Calculated properties

Formula	Space group	Method	Formation energy [eV per atom]
Ge3S4Te2	C2/m	optB88-vdW	-0.16